Calculated properties

Crystal & Symmetry & System & Theory & Remark & Hole mass (harmonic mean over directions) [m_e] \\
\hline
AlTaO4 & Pbcn & -0.5% biaxial strain in the (001) plane & PBEsol & doubtful & 1.454 \\